First-principles data

Crystal; Case; Functional; Remark; Isotropic ¹⁷⁷Hf hyperfine coupling a [MHz]; Axial ¹⁷⁷Hf hyperfine coupling b (A∥ = a + 2b) [MHz]
baddeleyite-type HfO2; O–Ti defect pair (O_i–Ti_Hf), charge -1, spin 1/2, about C1 symmetry, nucleus: Hf with 8 O at 2.05 to 2.33 Å, 2.12 Å from the atom with the most spin; HSE06; "this charge is never the stable one; the isotropic part lacks core polarization"; -26.4; -0.60